First-principles data

PBE0 gives Ba4Zn3HgAs4 [P1] (on the lattice of Ca4Zn3HgAs4) a computed direct band gap of 1.448 eV.
evGW0@r²SCAN predicts that Ba2GaO3Br [P4/nmm, no. 129] (using the Ba2InO3Br cell parameters) has a computed direct band gap of 3.244 eV.
HSE06 predicts that ZnN6 [C2, no. 5] (-2.4% biaxial strain parallel to (001)) has a computed direct band gap of 4.790 eV.
WC predicts that Sn3GeO8 [P-4m2, no. 115] (-2% biaxial strain parallel to (110)) has a computed direct band gap of 1.716 eV.
HISS predicts that AgCuHgGeSe4 [I-4] (-0.5% biaxial strain in the (100) plane) has a computed direct band gap of 0.923 eV, an energy difference ΔE with respect to the unstrained lattice of 0.301 meV atom⁻¹ and a mean in-plane normal stress in the tension-positive convention of -0.368 GPa.
HSE06 predicts that Al5P2AsN2 [I-4m2, no. 119] has a computed direct band gap of 2.505 eV.
DD-RSH-CAM gives LaSe2 [C2/m] a computed direct band gap of 2.536 eV.
LC-ωPBE gives MgCd5Se2Te4 [P3m1, no. 156] a computed direct band gap of 5.674 eV.